{"compound": "Ba3Y", "space_group": "Fm-3m, cubic", "method": "AM05", "ΔHf [eV atom⁻¹]": 0.21}
{"compound": "Nb2SiC", "space_group": "P63/mmc, hexagonal", "method": "DFT (PBEsol)", "ΔHf [eV atom⁻¹]": -0.65}
{"compound": "Cu2SnBr6", "space_group": "R-3, rhombohedral", "system": "pressurized to 4 GPa", "method": "r2SCAN+D3(BJ)", "remark": "without LO-TO splitting", "top zone-centre optical mode [cm^-1]": 230}
{"compound": "cobalt digermanide (CoGe2)", "space_group": "Fm-3m, cubic", "system": "constrained to the CoSi2 lattice", "method": "optB88-vdW", "lowest Γ-point phonon frequency excluding acoustic modes (imaginary reported as negative) [cm^-1]": 238.9}